Relaxed structures from a DFT study of SiH2I adsorbed on Si-terminated NiSi2(111) precovered with 15.6 Ni per nm²

They can include metastable forms and reference structures, such as a clean host or a free molecule. Learned potentials proposed many of the starting structures, and made any amorphous part.

A slab (H2INi54Si73), relaxed in rev-vdW-DF2 with the first 54 atoms held:
130
Lattice="11.5344 0 0 -5.7672 9.9891 0 0 0 27.5" pbc="T T F"
Si 0 2.22 6
Si 3.845 2.22 6
Si 7.69 2.22 6
Si -1.922 5.55 6
Si 1.922 5.55 6
Si 5.767 5.55 6
Si -3.845 8.879 6
Si 0 8.879 6
Si 3.845 8.879 6
Ni 1.922 1.11 6.785
Ni 5.767 1.11 6.785
Ni 9.612 1.11 6.785
Ni 0 4.44 6.785
Ni 3.845 4.44 6.785
Ni 7.69 4.44 6.785
Ni -1.922 7.769 6.785
Ni 1.922 7.769 6.785
Ni 5.767 7.769 6.785
Si 0 0 7.57
Si 3.845 0 7.57
Si 7.69 0 7.57
Si -1.922 3.33 7.57
Si 1.922 3.33 7.57
Si 5.767 3.33 7.57
Si -3.845 6.659 7.57
Si 0 6.659 7.57
Si 3.845 6.659 7.57
Si 1.922 1.11 9.139
Si 5.767 1.11 9.139
Si 9.612 1.11 9.139
Si 0 4.44 9.139
Si 3.845 4.44 9.139
Si 7.69 4.44 9.139
Si -1.922 7.769 9.139
Si 1.922 7.769 9.139
Si 5.767 7.769 9.139
Ni 0 0 9.924
Ni 3.845 0 9.924
Ni 7.69 0 9.924
Ni -1.922 3.33 9.924
Ni 1.922 3.33 9.924
Ni 5.767 3.33 9.924
Ni -3.845 6.659 9.924
Ni 0 6.659 9.924
Ni 3.845 6.659 9.924
Si 0 2.22 10.709
Si 3.845 2.22 10.709
Si 7.69 2.22 10.709
Si -1.922 5.55 10.709
Si 1.922 5.55 10.709
Si 5.767 5.55 10.709
Si -3.845 8.879 10.709
Si 0 8.879 10.709
Si 3.845 8.879 10.709
Si -1.909 3.323 12.292
Si 1.931 3.325 12.278
Si 5.784 3.325 12.281
Si -3.831 6.653 12.292
Si 0.014 6.653 12.292
Si 3.858 6.656 12.284
Si -5.757 9.98 12.284
Si -1.91 9.978 12.279
Si 1.938 9.981 12.284
Ni 0.017 2.21 13.042
Ni 3.855 2.212 13.026
Ni 7.701 2.209 13.041
Ni -1.91 5.542 13.047
Ni 1.942 5.542 13.04
Ni 5.777 5.544 13.041
Ni -3.831 8.876 13.043
Ni 0.015 8.879 13.04
Ni 3.857 8.871 13.039
Si 1.925 1.097 13.947
Si 5.785 1.103 13.938
Si 9.628 1.097 13.925
Si 0.018 4.434 13.928
Si 3.86 4.438 13.937
Si 7.698 4.429 13.929
Si -1.905 7.766 13.929
Si 1.937 7.765 13.925
Si 5.777 7.768 13.925
Si 3.843 2.204 15.312
Si 0.001 2.213 15.386
Si 7.72 2.196 15.388
Si -1.913 5.538 15.404
Si 1.952 5.553 15.388
Si 5.778 5.562 15.388
Si -3.835 8.858 15.387
Si 0.032 8.88 15.388
Si 3.853 8.866 15.408
Ni 1.929 1.091 16.215
Ni 5.773 1.117 16.198
Ni 9.638 1.083 16.168
Ni 0.038 4.435 16.169
Ni 3.872 4.411 16.198
Ni 7.686 4.415 16.169
Ni -1.888 7.772 16.17
Ni 1.942 7.759 16.169
Ni 5.778 7.77 16.169
Ni 3.846 2.203 17.498
Ni 0.007 2.194 17.603
Ni 7.721 2.176 17.607
Ni -1.915 5.535 17.622
Ni 1.973 5.565 17.608
Ni 5.761 5.571 17.607
Ni -3.848 8.873 17.604
Ni 0.054 8.89 17.608
Ni 3.852 8.867 17.642
Si 1.91 3.346 17.932
Si 5.813 3.336 17.874
Si -1.898 9.941 17.938
Si 0.032 0 18.184
Si -1.906 3.322 18.223
Si -3.826 6.649 18.225
Si 0.018 6.651 18.15
Si 3.865 6.643 18.27
Si 1.935 9.986 18.268
Ni 9.637 1.103 18.737
Ni 0.034 4.429 18.71
Ni 7.678 4.415 18.708
Ni -1.898 7.776 18.71
Ni 1.929 7.756 18.746
Ni 5.789 7.769 18.737
Ni 5.72 1.146 18.824
Ni 2.039 1.162 18.847
Ni 3.867 4.355 18.823
Si 3.918 2.248 19.803
H 5.258 1.543 20.387
H 3.982 3.762 20.387
I 2.16 1.229 21.43

A slab (H2INi54Si73), relaxed in rev-vdW-DF2 with the first 54 atoms held:
130
Lattice="11.5344 0 0 -5.7672 9.9891 0 0 0 27.5" pbc="T T F"
Si 0 2.22 6
Si 3.845 2.22 6
Si 7.69 2.22 6
Si -1.922 5.55 6
Si 1.922 5.55 6
Si 5.767 5.55 6
Si -3.845 8.879 6
Si 0 8.879 6
Si 3.845 8.879 6
Ni 1.922 1.11 6.785
Ni 5.767 1.11 6.785
Ni 9.612 1.11 6.785
Ni 0 4.44 6.785
Ni 3.845 4.44 6.785
Ni 7.69 4.44 6.785
Ni -1.922 7.769 6.785
Ni 1.922 7.769 6.785
Ni 5.767 7.769 6.785
Si 0 0 7.57
Si 3.845 0 7.57
Si 7.69 0 7.57
Si -1.922 3.33 7.57
Si 1.922 3.33 7.57
Si 5.767 3.33 7.57
Si -3.845 6.659 7.57
Si 0 6.659 7.57
Si 3.845 6.659 7.57
Si 1.922 1.11 9.139
Si 5.767 1.11 9.139
Si 9.612 1.11 9.139
Si 0 4.44 9.139
Si 3.845 4.44 9.139
Si 7.69 4.44 9.139
Si -1.922 7.769 9.139
Si 1.922 7.769 9.139
Si 5.767 7.769 9.139
Ni 0 0 9.924
Ni 3.845 0 9.924
Ni 7.69 0 9.924
Ni -1.922 3.33 9.924
Ni 1.922 3.33 9.924
Ni 5.767 3.33 9.924
Ni -3.845 6.659 9.924
Ni 0 6.659 9.924
Ni 3.845 6.659 9.924
Si 0 2.22 10.709
Si 3.845 2.22 10.709
Si 7.69 2.22 10.709
Si -1.922 5.55 10.709
Si 1.922 5.55 10.709
Si 5.767 5.55 10.709
Si -3.845 8.879 10.709
Si 0 8.879 10.709
Si 3.845 8.879 10.709
Si -1.908 3.32 12.282
Si 1.933 3.322 12.283
Si 5.78 3.323 12.289
Si -3.832 6.653 12.285
Si 0.012 6.65 12.283
Si 3.857 6.653 12.285
Si -5.753 9.981 12.295
Si -1.911 9.98 12.283
Si 1.937 9.979 12.283
Ni 0.013 2.224 13.047
Ni 3.848 2.208 13.035
Ni 7.711 2.206 13.034
Ni -1.909 5.539 13.039
Ni 1.934 5.54 13.041
Ni 5.78 5.552 13.039
Ni -3.823 8.866 13.045
Ni 0.013 8.872 13.036
Ni 3.85 8.867 13.046
Si 1.924 1.094 13.931
Si 5.779 1.12 13.904
Si 9.637 1.093 13.931
Si 3.872 4.423 13.91
Si 7.686 4.422 13.908
Si -1.905 7.758 13.94
Si 1.93 7.759 13.943
Si 5.781 7.776 13.937
Si 0.011 4.439 13.954
Si 0.014 2.219 15.399
Si 3.825 2.19 15.388
Si 7.74 2.19 15.386
Si -1.962 5.516 15.36
Si 1.987 5.511 15.363
Si 5.782 5.584 15.397
Si -3.813 8.858 15.407
Si 0.012 8.934 15.358
Si 3.841 8.857 15.406
Ni 5.787 1.154 16.146
Ni 7.66 4.398 16.149
Ni 1.904 1.075 16.177
Ni 9.666 1.074 16.177
Ni 3.913 4.4 16.151
Ni 0.015 4.457 16.218
Ni -1.864 7.74 16.197
Ni 1.9 7.739 16.199
Ni 5.786 7.803 16.184
Si 0.015 6.65 17.385
Ni 3.829 2.185 17.607
Ni 7.731 2.188 17.605
Ni 0.017 2.277 17.626
Ni -1.971 5.516 17.558
Ni 1.997 5.515 17.562
Ni 5.784 5.578 17.62
Ni -3.77 8.832 17.639
Ni 3.802 8.832 17.636
Ni 0.013 8.936 17.559
Si 5.783 3.321 18.029
Si -5.75 9.979 18.047
Si -1.892 3.33 18.212
Si 1.925 3.331 18.226
Si -3.817 6.653 18.297
Si 3.851 6.651 18.282
Si -1.904 9.962 18.282
Si 1.936 9.965 18.267
Ni 1.915 1.091 18.717
Ni 5.781 1.127 18.707
Ni 9.648 1.092 18.714
Ni 3.875 4.412 18.707
Ni 7.69 4.411 18.708
Ni 5.782 7.788 18.728
Ni 0.012 4.627 18.83
Ni -1.792 7.695 18.816
Ni 1.827 7.699 18.816
Si 0.02 6.723 19.842
H -1.28 7.538 20.387
H 1.32 7.541 20.388
I 0.019 4.653 21.428
